Calculated properties

| Formula | Space group | System | Functional | Result |
|---|---|---|---|---|
| MgCdZn4S6 | R3m | -0.5% biaxial strain in the (11-20) plane | MACE-MPA-0 (machine-learned potential) | energy relative to the unstrained structure 0.370 meV per atom; mean in-plane stress σ_∥ (positive = tensile) -0.546 GPa |
| SnPtSe₄ (tin platinum selenide) | - | free-standing 2D crystal, biaxial in-plane strain ε = +3% | PET-MAD-S 1.6 (machine-learned potential) | energy relative to the unstrained structure 19.54 meV per atom; average in-plane stress (tensile positive) 2.373 N/m |
| Mg2ZnO3 | Immm | +3% biaxial strain in the (001) plane | rigid-ion Morse (force field) | energy relative to the unstrained structure 17.51 meV per atom; mean in-plane stress σ_∥ (positive = tensile) 9.577 GPa |
| zincblende Si₀.₅Ge₀.₅ | - | applied [110]–[001] shear of +2.25% | AM05 | energy relative to the unstrained structure 2.463 meV per atom; shearing stress 1.584 GPa |
| Fe-Pt-Ni compound FePtNi₃ | #107 | biaxial ε_∥ = -2%, (001) plane | PET-OMat-S (machine-learned potential) | energy relative to the unstrained structure 7.123 meV per atom; mean in-plane stress σ_∥ (positive = tensile) -5.064 GPa |
| Sr₂HfTiO₆ (strontium hafnium titanium oxide) | #25 | uniaxial strain ∥ [100]: +1.5% | MACE-MPA-0 (machine-learned potential) | energy relative to the unstrained structure 2.368 meV per atom; uniaxial stress (tension positive) 3.723 GPa |
| GeO₈SiZr₂ | #82 | biaxial ε_∥ = +1%, (100) plane | PET-OMat-S+D3(BJ) (machine-learned potential) | energy relative to the unstrained structure 2.217 meV per atom; mean in-plane stress σ_∥ (positive = tensile) 3.385 GPa |
| GaAlO3 | Pmn21 | +1% biaxial strain in the (001) plane, other dimensions held | MACE-MPA-0 (machine-learned potential) | energy relative to the unstrained structure 1.903 meV per atom; mean in-plane stress σ_∥ (positive = tensile) 2.115 GPa |
| BiI₆Sb | - | free-standing 2D crystal, biaxial in-plane strain ε = -0.8% | SevenNet-l3i5+D3(BJ) (machine-learned potential) | energy relative to the unstrained structure 0.490 meV per atom; average in-plane stress (tensile positive) -0.167 N/m |
| ordered GaP₀.₄As₀.₆ | #8 | uniaxial strain ∥ [100]: +3% | GFN1-xTB (tight binding) | energy relative to the unstrained structure 6.326 meV per atom; uniaxial stress (tension positive) 2.861 GPa |
| TaNbMo4P6 | Cm | -4.5% biaxial strain in the (100) plane | DFT-r2SCAN | energy relative to the unstrained structure 84.10 meV per atom; mean in-plane stress σ_∥ (positive = tensile) -20.13 GPa |
| half-Heusler IrMnSb | - | biaxial ε_∥ = +2.25%, (111) plane | MACE-MPA-0 (machine-learned potential) | energy relative to the unstrained structure 12.41 meV per atom; mean in-plane stress σ_∥ (positive = tensile) 4.541 GPa |